Simulation summary

CuNiPdSi₃Y₃ (space group P6̄, no. 174), -2.4% (0001) biaxial strain by CHGNet 0.3.0 (machine-learned potential) → E(ε) − E(0) 7.014 meV/atom, mean in-plane stress (negative in compression) -2.152 GPa
BaCo₂Si (space group P6₃/mmc, no. 194), -3.6% (0001) biaxial strain by PET-OMat-S (machine-learned potential) → E(ε) − E(0) 35.31 meV/atom, mean in-plane stress (negative in compression) -8.113 GPa
Sc4SnSe3 (space group Cmmm), -2.25% biaxial strain in the (010) plane by CHGNet 0.3.0 (machine-learned potential) → E(ε) − E(0) 9.922 meV/atom, mean in-plane stress (negative in compression) -3.482 GPa
Pd2Au8InSn (space group P-1), -0.75% biaxial strain in the (001) plane by r2SCAN (remark: doubtful) → E(ε) − E(0) 0.740 meV/atom
Tl2ZnF4 (space group I4/mmm), -2% biaxial strain in the (001) plane by PET-MAD-S 1.6 (machine-learned potential) → E(ε) − E(0) 3.599 meV/atom, mean in-plane stress (negative in compression) -1.801 GPa
Al₅Co₄Mo (space group P4/mmm, no. 123), +2.4% (001) biaxial strain by optPBE-vdW (remark: doubtful) → E(ε) − E(0) 10.94 meV/atom
Ni₃Si₄ (space group C2/m, no. 12), -1.2% (010) biaxial strain by PBEsol → E(ε) − E(0) 3.472 meV/atom, mean in-plane stress (negative in compression) -3.804 GPa
InBr (space group Cmcm), -4.5% biaxial strain in the (010) plane by PBEsol → E(ε) − E(0) 18.88 meV/atom, mean in-plane stress (negative in compression) -2.115 GPa
COSe (space group R3m, no. 160), biaxially strained by +4.5% in the (101̄0) plane, cell otherwise fixed by r²SCAN+D3(BJ) → E(ε) − E(0) 4.686 meV/atom, mean in-plane stress (negative in compression) 0.585 GPa
SrNiMnGe2 (space group I-4m2), -1.5% biaxial strain in the (110) plane, other dimensions held by MACE-MPA-0 (machine-learned potential) → E(ε) − E(0) 4.510 meV/atom, mean in-plane stress (negative in compression) -2.695 GPa
H₂ILi (space group P2₁/m, no. 11), biaxially strained by +1.5% in the (001) plane, cell otherwise fixed by rev-vdW-DF2 → E(ε) − E(0) 1.009 meV/atom, mean in-plane stress (negative in compression) 0.518 GPa
AgINi₂O₆ (space group R3, no. 146), -1% (0001) biaxial strain by PET-OMat-S (machine-learned potential) (remark: not the ground state) → E(ε) − E(0) 1.812 meV/atom, mean in-plane stress (negative in compression) -2.428 GPa
Cd₂S₃Se₂Zn₃ (space group R3m, no. 160), +2.4% [0001] uniaxial strain, lateral dimensions fixed by SevenNet-l3i5 (machine-learned potential) → E(ε) − E(0) 4.340 meV/atom, uniaxial stress (tension positive) 2.395 GPa
Ni₃Sn (space group P6₃/mmc, no. 194), uniaxial strain ∥ [112̄0]: +3% by PET-MAD-S 1.6 (machine-learned potential) → E(ε) − E(0) 5.705 meV/atom, uniaxial stress (tension positive) 4.609 GPa
γ-nickel orthosilicate, +2% (001) biaxial strain by MACE-MPA-0 (machine-learned potential) → E(ε) − E(0) 9.171 meV/atom, mean in-plane stress (negative in compression) 7.303 GPa
AlAs₃Ga₂ (space group Cmc2₁, no. 36), -1.5% [100] uniaxial strain, lateral dimensions fixed by GFN1-xTB (tight binding) → E(ε) − E(0) 1.719 meV/atom, uniaxial stress (tension positive) -1.616 GPa
α-Ga4GeO8 (space group C2/m), +3% uniaxial strain along [010], other dimensions held by r2SCAN → E(ε) − E(0) 10.90 meV/atom, uniaxial stress (tension positive) 10.79 GPa
calcium oxide (CaO), uniaxial strain ∥ [110]: -2.4% by PET-OMAD-S (machine-learned potential) → E(ε) − E(0) 4.634 meV/atom, uniaxial stress (tension positive) -4.666 GPa
AlAs₂GaIn₂Sb₂ (space group Cm, no. 8), uniaxial strain ∥ [001]: -0.8% by PET-OMat-S+D3(BJ) (machine-learned potential) → E(ε) − E(0) 0.422 meV/atom, uniaxial stress (tension positive) -0.573 GPa
Ag₂Ca (space group Imma, no. 74), +2% (001) biaxial strain by PBEsol → E(ε) − E(0) 3.326 meV/atom, mean in-plane stress (negative in compression) 1.173 GPa
Cd₅Hg₂Te₇ (space group R3m, no. 160), -1.5% (0001) biaxial strain by Stillinger-Weber (force field) → E(ε) − E(0) 3.761 meV/atom, mean in-plane stress (negative in compression) -1.208 GPa
As₅In₆P (space group C222, no. 21), +3% (100) biaxial strain by r2SCAN → E(ε) − E(0) 11.74 meV/atom, mean in-plane stress (negative in compression) 2.167 GPa
antiperovskite Ba₃OSn, -3% (001) biaxial strain by PBEsol → E(ε) − E(0) 16.96 meV/atom, mean in-plane stress (negative in compression) -3.095 GPa
C₄H₆N₄O₃S₂ (space group P1̄, no. 2), biaxially strained by -1.5% in the (100) plane, cell otherwise fixed by r²SCAN+D4 → E(ε) − E(0) 0.586 meV/atom, mean in-plane stress (negative in compression) -0.631 GPa
In₂NSc₆ (space group Fm3̄m, no. 225), +3% (111) biaxial strain by PET-OMat-S (machine-learned potential) → E(ε) − E(0) 18.81 meV/atom, mean in-plane stress (negative in compression) 4.616 GPa
C8H12N4 (space group P-1), +2.4% uniaxial strain along [001] by rVV10 → E(ε) − E(0) 0.181 meV/atom, uniaxial stress (tension positive) 0.211 GPa
bcc iron (space group Im3̄m, no. 229), -2.4% [111] uniaxial strain, lateral dimensions fixed by EAM (force field) → E(ε) − E(0) 7.030 meV/atom, uniaxial stress (tension positive) -8.083 GPa
Ga₂In₂STe₅ (space group Cm, no. 8), +3% (100) biaxial strain by r2SCAN → E(ε) − E(0) 10.16 meV/atom, mean in-plane stress (negative in compression) 1.601 GPa
CsN₂V (space group Fd3̄m, no. 227), +1% [110] uniaxial strain, lateral dimensions fixed by PET-OMat-S+D3(BJ) (machine-learned potential) → E(ε) − E(0) 0.966 meV/atom, uniaxial stress (tension positive) 1.706 GPa
Ge₃SeTe₂ (space group Pmmn, no. 59), uniaxial strain ∥ [100]: -1.2% by PBEsol → E(ε) − E(0) 1.047 meV/atom, uniaxial stress (tension positive) -1.049 GPa
AlLaO₆ScY (space group R3, no. 146), -1.5% [112̄0] uniaxial strain, lateral dimensions fixed by r2SCAN → E(ε) − E(0) 2.910 meV/atom, uniaxial stress (tension positive) -4.670 GPa
BaLaO₆SrTa (space group Cm, no. 8), +3% [001] uniaxial strain, lateral dimensions fixed by PBEsol → E(ε) − E(0) 9.376 meV/atom, uniaxial stress (tension positive) 6.604 GPa